## amorphous InGaZnO4 of low density (5.24 g/cm³), O atom (neighbours Ga at 1.89 Å (which has 4 O), In at 2.12 Å (3 O), In at 2.15 Å (5 O); 3.39 Å from the defect) at an O vacancy (charge 0; the missing O was bonded to 2 In and 2 Zn; nearest metals In at 1.5 Å, Zn at 2.3 Å, In at 2.3 Å, Zn at 3.3 Å and Ga at 3.4 Å)
HSE06 ΔSCF on r²SCAN geometries results
remark: not checked against measurements; a learned potential made the glass
oxygen 1s core-level binding energy minus its mean value in the film without defects: -0.21 eV

## monoclinic HfO$_{2}$ (P2$_{1}$/c), Cu interstitial, charge +1, atom: O with 1 Cu at 1.91 Å and 3 Hf at 2.11 to 2.20 Å, 1.9 Å from the defect
HSE06 ΔSCF on r²SCAN geometries results
remark: such values missed their lab check
O 1s core-level shift relative to the same site in the perfect crystal: 0.80 eV
O 1s BE shift referenced to the mean over O sites in the pristine host: 0.54 eV

## wurtzite ZnO, Al–Li defect pair (Al$_{Zn}$–Li$_{Zn}$), charge 0, atom: O with 1 Al at 1.76 Å, 2 Zn at 1.99 Å and 1 Li at 2.10 Å, 1.8 Å from the defect
r²SCAN ΔSCF results
remark: such values missed their lab check
O 1s core-level shift relative to the perfect crystal: 0.16 eV
O 1s BE shift due to initial-state effects, relative to the perfect lattice: -0.26 eV
final-state contribution to the O 1s core-level shift relative to the perfect crystal: 0.42 eV

## α-cristobalite SiO$_{2}$(101) slab with single (Q3) silanols at a coverage of 4.9 nm⁻², O atom (in Cl3H2Hf2O3; bonded to 2 Hf) of the adsorbed product of the step Hf-O-H* + HfCl4 → Hf-O-HfCl3* + HCl (earlier: HfCl4 binds at O-H and loses Cl as HCl, then H2O replaces the grafted group's Cl with OH, releasing HCl (three times)), coverage 0.61 per nm²
PBEsol ΔSCF on r²SCAN+rVV10 geometries results
remark: not checked against measurements; the product may have lower forms
O 1s BE shift from O with 2 bonded H neighbors in H$_{2}$O vapor: -3.39 eV

## structurally distorted (100)-oriented cubic TaN with a bare surface, O atom (bonded to H and O, and to Ta of the surface) of intact adsorbed H2O2, coverage 0.65 per nm²
PBEsol ΔSCF on r²SCAN+rVV10 geometries results
remark: not checked against measurements; the thin slab distorts; the surface is metastable, as it has a lower form; the slab is probably too thin, so it may be 0.4 eV off; at best metastable, as a reacted form is lower
O 1s BE shift from O bonded to H and O in H$_{2}$O$_{2}$ vapor, with the adsorbate-free surface's WF added: -3.75 eV

## amorphous In-Ga-Zn-O (In:Ga:Zn = 2:1:1), O atom (neighbours Ga at 2.00 Å (which has 5 O), In at 2.06 Å (4 O), In at 2.27 Å (5 O), In at 2.31 Å (3 O); 2.82 Å from the defect) at an O vacancy holding one H (charge -1; as H on metal; the missing O was bonded to 4 In; nearest metals In at 1.9 Å, In at 2.4 Å, In at 2.7 Å, In at 2.9 Å and In at 3.5 Å)
HSE06 ΔSCF on r²SCAN geometries results
remark: not checked against measurements; a learned potential made the glass; it may ionize in a larger cell; metals trap two of the electrons, and in HSE06 such forms are almost never as stable as charge +1; without the cell's charged background, about 0.2 eV higher per unit of positive charge
oxygen 1s core-level binding energy minus its mean value in the film without defects: 0.30 eV

## diamond cubic Si (Fd$\bar{3}$m), F–O defect pair (F$_{i}$–O$_{i}$), charge -1, atom: O with 2 Si at 1.65 Å, part of the defect
PBEsol ΔSCF on r²SCAN geometries results
remark: such values missed their lab check; one k-point can split like atoms by about 0.3 eV
O 1s core-level binding energy shift relative to interstitial O in charge state 0: -0.50 eV

## amorphous In-Ga-Zn oxide (In:Ga:Zn = 3:2:1), O atom (of a hydroxyl; neighbours In at 2.07 Å (which has 5 O), In at 2.14 Å (6 O); H at 0.976 Å; 0.98 Å from the defect) at interstitial H (charge +1; as a hydroxyl; nearest metals In at 2.6 Å, Ga at 2.6 Å, In at 2.8 Å, In at 3.1 Å and In at 3.1 Å)
HSE06 ΔSCF on r²SCAN geometries results
remark: a learned potential made the glass; includes a lasting rearrangement of the glass; without the cell's charged background, about 0.2 eV higher per unit of positive charge
oxygen 1s core-level binding energy minus its mean value in the film without defects: 1.13 eV

## amorphous In-Ga-Zn oxide (In:Ga:Zn = 3:1:2), O atom (of a hydroxyl; neighbours Ga at 1.84 Å (which has 4 O), In at 2.21 Å (6 O); H at 0.966 Å; 0.97 Å from the defect) at interstitial H (charge -1; as a hydroxyl; nearest metals Ga at 2.3 Å, In at 2.7 Å, In at 2.7 Å, Zn at 3.1 Å and In at 3.2 Å)
LAK ΔSCF on r²SCAN geometries results
remark: a learned potential made the glass; metals trap two of the electrons, and in HSE06 such forms are almost never as stable as charge +1; includes a lasting rearrangement of the glass; without the cell's charged background, about 0.2 eV higher per unit of positive charge
oxygen 1s core-level binding energy minus its mean value in the film without defects: 1.43 eV

## a-HfO$_{2}$ on a-In$_{2}$O$_{3}$, O atom (bonded to 1 H at 0.99 Å and 2 Hf at 2.06 to 2.12 Å; bonded to the added H; 1.7 Å into the amorphous HfO2 from the interface) at an O vacancy with added 2 H (charge +4; 0.3 Å into the amorphous In2O3 from the interface) in a stack
PBEsol ΔSCF on HSE06 geometries results
remark: atoms' shifts narrowly missed their lab check; one small model of the interface; includes a wider rearrangement of the stack; atoms move off their sites; the passivant doesn't stay bonded at the defect; includes this model's interface dipole
O 1s CLS vs. mean BE inside defect-free a-In$_{2}$O$_{3}$: 1.76 eV
O 1s ΔBE (initial-state part, ref. mean BE inside a-In$_{2}$O$_{3}$ without the defect): 0.64 eV
core-hole relaxation contribution to the O 1s chemical shift vs. the defect-free a-In$_{2}$O$_{3}$ interior average: 1.12 eV

## TaN(001)–amorphous HfO$_{2}$–TaN(001) junction with O added at an areal density of 4.8 nm⁻², O atom (bonded to 3 Hf at 2.09 to 2.15 Å; 4.3 Å into the amorphous HfO2 from the electrode's outer plane) in a stack
LAK ΔSCF on r²SCAN geometries results
remark: atoms' shifts narrowly missed their lab check; one small model of the interface; the stack has a lower, rebuilt form; the shift's zero is unsure by a few tenths of an eV
O 1s peak shift toward higher binding energy from the average position in a-HfO$_{2}$ at 3 to 5.5 Å from the metal surface: -0.27 eV

## atomistic model 3 of SiO$_{2}$ on the (001) surface of silicon, O atom (bonded to 2 Si at 1.59 to 1.65 Å with an angle of 164°; 1.6 Å from the defect's centre; 0.3 Å into the amorphous SiO2 from the interface) at a Si dangling bond (backed by two Si and one O) (charge +1; 1.0 Å into the Si from the interface) in a stack
HSE06 ΔSCF results
remark: atoms' shifts narrowly missed their lab check; one small model of the interface
defect-induced shift in the O 1s binding energy of the same atom: 0.94 eV